Calculated properties

| Formula | Symmetry | Case | Method | Result |
|---|---|---|---|---|
| Mg5Sb | Cmmm, no. 65 | - | r²SCAN+D3(BJ) | V/N 22.0 Å³/atom |
| NbW3S3Se5 | P3m1, no. 156 | point defect P_{S} (site 1 of 3), 1 in 9 | GFN1-xTB (tight binding) | DOS within ~0.4 eV of EF 0.419 states/eV per atom |